When Al1 Ba2 O1 Sr1 (space group P4/mmm, No. 123) is calculated with HISS, the single-crystal elastic constant C33 is 71.94 GPa, the single-crystal elastic constant C44 is 29.78 GPa, the Poisson's ratio (Voigt–Reuss–Hill average) is 0.238, the longitudinal sound velocity v_l (polycrystalline) is 3.984 km s⁻¹, the shear sound speed (polycrystalline) is 2.335 km s⁻¹ and the elastic-constant Debye temperature T_D is 245.3 K.

When the Ge1 Ir1 Ti1(010) surface (space group Pnma, No. 62) (5.9 Å film) is calculated with r²SCAN, the mean density of states in a window of roughly ±0.2 eV centred on E_F is 0.624 states/eV per atom.

We ran LDA on an isolated sheet of Hf2 Se3 Te1 (space group Pm, No. 6) (2 layers) and found that its mean density of states in a window of roughly ±0.2 eV centred on E_F is 0.121 states/eV per atom.

We ran PBEsol+DMFT on the C1 Ge2 La2 Mn2(010) surface (space group C2/m, No. 12) (6.1 Å film) and found that its theoretical bandgap is 0.00 eV.

When Al1 Ti5 Zn4 (space group P4/mmm, No. 123) is calculated with GGA-PBEsol, the single-crystal elastic constant C13 is 107.5 GPa, the single-crystal elastic constant C33 is 155.8 GPa, the single-crystal elastic constant C44 is 110.8 GPa and the Poisson's ratio (Voigt–Reuss–Hill average) is 0.321.

We ran LDA on the Ca3 N6 W2(101) surface (space group I4/mmm, No. 139) (3.8 Å film) and found that its electron affinity (EA) is 2.50 eV.

We ran GGA-PBEsol on Bi2 Cl1 S2 Sc1 Se2 (space group Cm, No. 8) and found that its directionally averaged hole effective mass (harmonic mean) is 0.746 m₀ and its E_mix (ref. ScBi₂S₄Cl and ScBi₂Se₄Cl, both C2/m) is 4.094 meV/atom.

When the Hf1 Si2 Zr1(110) surface (space group P4/mmm, No. 123) (10.6 Å film) is calculated with GGA-PBEsol (remark: doubtful), the mean density of states in a window of roughly ±0.2 eV centred on E_F is 0.247 states/eV per atom.

When MgZrPd2 (space group P4/mmm) is calculated with mBEEF, the mean density of states in a window of roughly ±0.2 eV centred on E_F is 0.627 states/eV per atom and the mean magnitude of the group velocity on the Fermi surface is 5.190 10⁵ m/s.

When Ba1 Cu2 Mg1 (space group P6₃/mmc, No. 194) is calculated with GGA-PBEsol, the formation energy from the elements is -0.02 eV per atom.

We ran r²SCAN-L on a neutral V_Mn center in Ce1 Mn1 Si1 (space group P4/nmm, No. 129) (24-atom cell, from the pure elements) (remark: doubtful: it includes the strain energy of another functional's geometry) and found that its E_form is 0.96 eV.

When Ag1 Sc4 Zr1 (space group P4/mmm, No. 123) is calculated with PET-OMat-S (machine-learned potential), the arithmetic mean of the Voigt and Reuss shear moduli is 26.15 GPa, the E_Hill is 68.94 GPa, the single-crystal elastic constant C11 is 96.28 GPa, the single-crystal elastic constant C12 is 37.22 GPa, the single-crystal elastic constant C13 is 54.58 GPa and the single-crystal elastic constant C33 is 83.38 GPa.

We ran r²SCAN+SOC on a Zn_Si center in Pd5 Si2 Y2 (space group P4/mmm, No. 123) (1 in 8) and found that its mean density of states in a window of roughly ±0.4 eV centred on E_F is 0.355 states/eV per atom.

When Ga substituting for Ni (next to 2 Ag, 4 Cu, 4 Ni and 2 Sn) in Ni8AgCu4Sn3 (space group Pmmm) (1 in 16) is calculated with HISS, the mean density of states in a window of roughly ±0.4 eV centred on E_F is 0.291 states/eV per atom.

When SrRh2As2 (space group P21/c) is calculated with r²SCAN, the mean density of states in a window of roughly ±0.4 eV centred on E_F is 0.398 states/eV per atom.

We ran BEEF-vdW on a neutral Sc_Sr center (site 2 of 2) in O9 Sc1 Sr3 Ta2 (space group P3̄m1, No. 164) (30-atom cell, from the pure elements) (remark: doubtful: it includes the strain energy of another functional's geometry) and found that its E_form is 2.40 eV.

When a Mn_Co center (14-fold site) in Co4 Hf5 Zr1 (space group P4/mmm, No. 123) (1 in 16) is calculated with r²SCAN, the mean density of states in a window of roughly ±0.4 eV centred on E_F is 0.605 states/eV per atom, the near-E_F spin polarization is 29.67 % and the largest local magnetic moment (spin contribution) is 1.316 Bohr magnetons.

We ran HSE on a neutral V_Ta center (site 1 of 2) in Al1 La1 O8 Ta2 (space group Cm, No. 8) (24-atom cell, from the pure elements) (remark: doubtful: it includes the strain energy of another functional's geometry) and found that its E_form is 15.60 eV.

When the (010) surface of BiIn3Se6 (space group P21/m) (4.1 Å film) is calculated with r²SCAN, the mean nearest-neighbour distance is 2.572 Å, the separation of the film's two opposite outermost atomic planes is 4.249 Å and the minimum distance between any two atoms is 2.455 Å.

When Hg8Se3STe4 (space group C2) is calculated with LDA, the formation energy from the elements is -0.19 eV per atom.

When a neutral H interstitial in Na2Nb2Se3S (space group P3m1) (32-atom cell, from the pure elements) is calculated with r²SCAN, the E_form is 0.78 eV.

We ran optPBE-vdW on a Ge_Si center in Ir1 Si1 Sr1 (space group P2₁3, No. 198) (1 in 8) and found that its mean density of states in a window of roughly ±0.4 eV centred on E_F is 0.589 states/eV per atom.

When vanadium incorporated on the Nb sublattice in 1T-niobium disulphide (space group P3̄m1, No. 164) (1 in 9) is calculated with HSE06+D3(BJ) (remark: doubtful), the net spin magnetic moment per cell is 2.668 Bohr magnetons.

We ran HSE on the iridium monoboride(010) surface (space group Pnma, No. 62) (3.8 Å film) (remark: doubtful: it includes the strain energy of another functional's geometry) and found that its surface energy σ is 2.41 J/m2.